{"compound": "Fe1 In3", "space_group": "P42/mnm, tetragonal", "method": "TM", "median energy of the optical transitions [eV]": 2.101}
{"compound": "Hf3 P1", "space_group": "I-4, tetragonal", "method": "PET-OMat-S (machine-learned potential)", "elastic constant C44 [GPa]": 67.64, "Poisson's ratio (Hill average)": 0.274}
{"compound": "Ti2Bi", "space_group": "I4/mmm", "system": "(100) surface, 6.1 Å film", "method": "LDA", "remark": "doubtful: it includes the strain energy of another functional's geometry", "surface energy [J/m2]": 1.53}
{"compound": "Pd9AuSn2", "space_group": "P4/mmm", "method": "rVV10", "density of states within about 0.4 eV of the Fermi level [states/eV per atom]": 0.800}
{"compound": "Ge2 Hf2 Ta1", "space_group": "P4/mbm, tetragonal", "system": "(100) surface plane, thickness t = 10.3 Å", "method": "r2SCAN", "density of states within about 0.2 eV of the Fermi level [states/eV per atom]": 0.621}
{"compound": "Ca4PtAu", "system": "(101) film, about 12 Å thick ({111} on the underlying cubic axes), with Mg for the outermost Ca", "method": "HSE06", "density of states within about 0.2 eV of the Fermi level [states/eV per atom]": 0.306}
{"compound": "YCuOSe", "space_group": "P4/nmm", "method": "LDA", "remark": "doubtful: it includes the strain energy of another functional's geometry", "formation energy [eV/atom]": -2.16}
{"compound": "Cs1 F2", "space_group": "I4/mmm, tetragonal", "system": "(001) surface plane, thickness t = 14.2 Å", "method": "HSE06", "computed smallest direct gap [eV]": 0.845}
{"compound": "brownmillerite C2A", "system": "Ga replacing Al (6-fold site), 1/8 substitution", "method": "MACE-MPA-0 (machine-learned potential)", "substitution energy [eV]": 3.02}
{"compound": "Ge2STe", "space_group": "P21/m", "system": "(010) surface, 4.0 Å film", "method": "HSE06", "computed smallest direct gap [eV]": 1.094}
{"compound": "Ba1 Bi1 O4 Sb1", "space_group": "C2/m, monoclinic", "method": "rev-vdW-DF2", "mean distance from Bi to its 4 nearest neighbours [Å]": 2.217, "mean distance from Sb to its 4 nearest neighbours [Å]": 2.120}
{"compound": "stannite Cu2HgSnTe4", "system": "Lu replacing Sn, 1/4 substitution", "method": "r2SCAN", "substitution energy [eV]": -2.02}
{"compound": "Ga3 In1 Se1 Te3", "space_group": "P3m1, trigonal", "method": "r2SCAN+D3(BJ)", "lattice constant a [Å]": 4.057, "lattice constant c [Å]": 17.05}
{"compound": "O14 Pb1 Sr1 Ti6", "space_group": "Pm, monoclinic", "method": "evGW0@PBEsol", "computed band gap [eV]": 4.37}
{"compound": "Al4 As4 Ga1 P1", "space_group": "Cm, monoclinic", "system": "(010) surface plane, thickness t = 6.0 Å", "method": "LDA", "electron affinity [eV]": 5.22}
{"compound": "TiGe", "space_group": "Cmcm", "system": "(001) surface, 16.5 Å film", "method": "optB86b-vdW", "remark": "doubtful: it includes the strain energy of another functional's geometry", "surface energy [J/m2]": 1.68}
{"compound": "Cu2 Te3 Zr1", "space_group": "C2/m, monoclinic", "system": "(001) surface plane, thickness t = 21.4 Å", "method": "r2SCAN", "mean distance to the nearest neighbour [Å]": 2.606, "distance between the film's outermost nuclei [Å]": 19.98, "shortest distance between two atoms [Å]": 2.545}
{"compound": "TiTaAl4", "space_group": "Cmcm", "system": "(010) surface, 12.2 Å film", "method": "PBEsol", "work function [eV]": 4.20}
{"compound": "chalcopyrite AgGaS2", "space_group": "I-42d", "system": "Pt substituting for Ag, 1 in 8", "method": "SOGGA11", "remark": "doubtful: the moment doesn't fit the electron count, so bands are partly filled on this k-mesh", "net spin moment of the cell [μB]": 0.852, "largest spin moment on one atom [μB]": 0.396}
{"compound": "Ag1 Se4 Zr2", "space_group": "I41/amd, tetragonal", "system": "Ti replacing Zr, 1/8 substitution", "method": "PBEsol", "substitution energy [eV]": 0.66}
{"compound": "Ca3Y", "space_group": "P4/nmm", "system": "neutral Ca vacancy (site 1 of 3), 32-atom cell", "method": "PBEsol", "density of states within about 0.4 eV of the Fermi level [states/eV per atom]": 1.323}
{"compound": "PdTe2", "space_group": "Pa-3", "system": "Bi substituting for Te, 1 in 16", "method": "SCAN", "remark": "doubtful: it includes the strain energy of another functional's geometry", "substitution energy [eV]": 0.14}
{"compound": "As2 In5 N2 Sb1", "space_group": "R3m, rhombohedral", "system": "(11-20) surface plane, thickness t = 8.0 Å", "method": "vdW-DF2", "remark": "doubtful: it includes the strain energy of another functional's geometry", "surface energy [J/m2]": 0.11}
{"compound": "Se4 Te1 V1", "space_group": "C2/m, monoclinic", "method": "HSE03", "largest spin moment on one atom [μB]": 1.711}